Calculations on the (110) surface of lithium dysprosium tetraphosphate (LiDyP$_{4}$O$_{12}$) in C2/c (outermost layer a half layer of P$_{2}$O$_{4}$, subsurface O, from the bulk band edges) with DFT (r2SCAN) (remark: 4f levels left out) yield an electron affinity of 1.71 eV.
With DFT (r2SCAN), we obtain for the (112) surface of LaNiIn4 in Cmcm (ending in In over Ni) a tensile surface stress averaged over directions of 1.4 N/m.
With hybrid DFT (HSE06), we obtain for Ti on Al's site next to Y on Al's site in alpha-Al2O3 in R-3c a binding energy (positive if they attract) (Ti_Al(+1) + Y_Al(+1) → Ti_Al–Y_Al(+2)) of -0.09 eV, a binding energy (positive if they attract) (Ti_Al(+1) + Y_Al(0) → Ti_Al–Y_Al(+1)) of 0.19 eV, a binding energy (positive if they attract) (Ti_Al(0) + Y_Al(0) → Ti_Al–Y_Al(0)) of 0.08 eV, a binding energy (positive if they attract) (Ti_Al(-1) + Y_Al(0) → Ti_Al–Y_Al(-1)) of 0.29 eV and a binding energy (positive if they attract) (Ti_Al(-1) + Y_Al(0) + e⁻ → Ti_Al–Y_Al(-2)) of 0.41 eV.
With r2SCAN+rVV10 with HSE06 band edges, we obtain for the point defect Sb$_{i}$ in GaAlSb$_{2}$ in I-42d an emission width at 300 K (electron capture at charge 0) of 0.20 eV.